Task: estimate the r2SCAN meta-GGA result for Mg at the [001] Σ13 (510) symmetric tilt grain boundary in bcc Mo (substituting on the most open Mo site, one solute atom per 0.76 nm²) (remark: this method missed its lab check).
Answer: dopant or impurity segregation energy, bulk Mo substitutional site as zero (negative if trapped) -0.81 eV